Calculated properties

crystal & system & functional & remark & electronic reaction energy [eV] & reaction free energy with each gas at 1 bar (200 °C) [eV] & reaction free energy with each gas at 1 bar (300 °C) [eV] & reaction free energy with each gas at 1 bar (400 °C) [eV] \\
\hline
reaction MoBr$_4$(gas) + 4/3 SiH$_3$CH$_3$(gas) ⟶ Mo(solid) + 4/3 SiBr$_3$CH$_3$(gas) + 2 H$_2$(gas) & - & optB88-vdW//rev-vdW-DF2 & this method missed its lab check, putting depositions too far uphill & -2.25 & -2.58 & -2.63 & -2.69 \\
reaction 4 Zn(C2H5)2(g) + RuCl4(g) → Ru(s) + 4 Zn(C2H5)Cl(g) + 4 C2H4(g) + 2 H2(g) & - & RPBE//rev-vdW-DF2 & this method missed its lab check, putting depositions too far uphill & -2.53 & -6.27 & -6.93 & -7.58 \\
reaction 1/2 Co2(CO)8(g) + 6 SiH2Cl2(g) → CoSi2(s) + 4 SiHCl3(g) + 4 CO(g) + 4 H2(g) & - & r2SCAN+rVV10//rev-vdW-DF2 & this method missed its lab check, putting depositions too far uphill & 1.40 & -2.06 & -2.70 & -3.34 \\
reaction Zn(C2H5)2(g) + 1/2 [RhCl(CO)2]2(g) → Rh(s) + Zn(C2H5)Cl(g) + 1/2 C2H4(g) + 1/2 C2H6(g) + 2 CO(g) & - & r2SCAN+rVV10//rev-vdW-DF2 & this method missed its lab check, putting depositions too far uphill & 0.77 & -1.03 & -1.38 & -1.72 \\
the reaction Ir(cod)Cp(g) + 13/2 N2H4(g) → Ir(s) + 13 HCN(g) + 15 H2(g) & cod: 1,5-cyclooctadiene & r2SCAN+rVV10//rev-vdW-DF2 & this method missed its lab check, putting depositions too far uphill & 17.24 & -0.91 & -3.83 & -6.80 \\
the reaction Mo(C6H6)2(g) + Si2Cl6(g) + 3 H2(g) → MoSi2(s) + 2 C6H6(g) + 6 HCl(g) & - & RPBE//rev-vdW-DF2 & this method missed its lab check, putting depositions too far uphill & 0.76 & -1.42 & -1.87 & -2.31 \\